With MACE-MPA-0 (machine-learned potential), we obtain for Lu4Te3SO3 (C2, no. 5) (remark: doubtful: the cell and its end members may not have kept one structure) an excess enthalpy over a mechanical mixture of C2/m Lu4Te3S4 and C2/m Lu4Te3O4 of 49.72 meV/atom.